Computed values

We ran r²SCAN on Ta-site Re (Re$_\text{Ta}$) in B-Ta$_2$O$_5$ and found that its nearest-neighbor Re-O distance (charge state -3) is 1.97 Å and its displacement of Re from the lattice site in charge state -3 is 0.33 Å. When Zr-site Re (Re$_\text{Zr}$) in ZrO$_2$ (P4$_2$/nmc) is calculated with DD-RSH-CAM, the nearest-neighbor Re-O distance (charge state +3) is 1.74 Å, the displacement of Re from the lattice site in charge state +3 is 0.33 Å, the nearest-neighbor Re-O distance (charge state +2) is 1.79 Å, the displacement of Re from the lattice site in charge state +2 is 0.25 Å, the nearest-neighbor Re-O distance (charge state +1) is 1.90 Å and the displacement of Re from the lattice site in charge state +1 is 0.02 Å. We ran DD-RSH-CAM on Zn-site Re (Re$_\text{Zn}$) in ZnInGaO$_4$ (R3m) (remark: this charge state isn't settled) and found that its nearest-neighbor Re-O distance (charge state +5) is 1.71 Å, its displacement of Re from the lattice site in charge state +5 is 0.03 Å, its nearest-neighbor Re-O distance (charge state +4) is 1.74 Å, its displacement of Re from the lattice site in charge state +4 is 0.07 Å, its nearest-neighbor Re-O distance (charge state +3) is 1.83 Å and its displacement of Re from the lattice site in charge state +3 is 0.14 Å. When Re on Sn's site in alpha-SnO (P4/nmm) is calculated with r2SCAN+rVV10 (remark: this charge state isn't settled), the nearest-neighbor Re-O distance (charge state +1) is 1.93 Å and the displacement of Re from the lattice site in charge state +1 is 0.45 Å. We ran DD-RSH-CAM on Hf-site Re (Re$_\text{Hf}$) in monoclinic HfO$_2$ and found that its nearest-neighbor Re-O distance (charge state +3) is 1.79 Å, its displacement of Re from the lattice site in charge state +3 is 0.04 Å, its nearest-neighbor Re-O distance (charge state +2) is 1.84 Å, its displacement of Re from the lattice site in charge state +2 is 0.05 Å, its nearest-neighbor Re-O distance (charge state +1) is 1.93 Å and its displacement of Re from the lattice site in charge state +1 is 0.05 Å. We ran DD-RSH-CAM on Al-site Re (Re$_\text{Al}$) in α-Al$_2$O$_3$ (R$\bar{3}$c) and found that its nearest-neighbor Re-O distance (charge state -2) is 2.14 Å and its displacement of Re from the lattice site in charge state -2 is 0.14 Å. We ran r²SCAN on Ti-site Re (Re$_\text{Ti}$) in anatase (TiO$_2$) and found that its nearest-neighbor Re-O distance (charge state +2) is 1.84 Å, its displacement of Re from the lattice site in charge state +2 is 0.09 Å, its nearest-neighbor Re-O distance (charge state +1) is 1.88 Å, its displacement of Re from the lattice site in charge state +1 is 0.09 Å, its nearest-neighbor Re-O distance (charge state 0) is 1.98 Å and its displacement of Re from the lattice site in charge state 0 is 0.00 Å. We ran HSE on Ga-site Re (Re$_\text{Ga}$) in β-Ga$_2$O$_3$ (C2/m) (on the 4i site with 6 O neighbours at a mean 2.00 Å) and found that its nearest-neighbor Re-O distance (charge state +4) is 1.79 Å, its displacement of Re from the lattice site in charge state +4 is 0.04 Å, its nearest-neighbor Re-O distance (charge state +3) is 1.87 Å, its displacement of Re from the lattice site in charge state +3 is 0.01 Å, its nearest-neighbor Re-O distance (charge state +2) is 1.87 Å and its displacement of Re from the lattice site in charge state +2 is 0.04 Å.